DFT results

Cs2RuCl4Br2 in I4/mmm by MACE-MPA-0 (machine-learned potential) → Hill shear modulus 4.24 GPa, modulus of elasticity (Hill average) 10.90 GPa, elastic tensor component C11 16.21 GPa, elastic tensor component C12 5.54 GPa, elastic tensor component C13 5.17 GPa, elastic tensor component C33 12.35 GPa
CuIr2Al4 in P4/mmm by PET-OMat-S (machine-learned potential) → Hill shear modulus 62.73 GPa, modulus of elasticity (Hill average) 164.2 GPa, elastic tensor component C11 231.8 GPa, elastic tensor component C12 97.13 GPa, elastic tensor component C13 122.2 GPa, elastic tensor component C33 156.8 GPa